Calculated properties

According to r2SCAN meta-GGA, Mn2 Ni2 Pt3 (space group No. 8) has a mean distance from the Mn site to its 12 nearest neighbours of 2.742 Å.

According to DFT (PBEsol), MnCoPt6Ni6 (space group Cm) has a mean distance from the Mn site to its 12 nearest neighbours of 2.602 Å.

At the DFT (PBEsol) level, Mn1 Ni8 Pt2 (space group No. 12) shows a mean distance from the Mn site to its 12 nearest neighbours of 2.496 Å.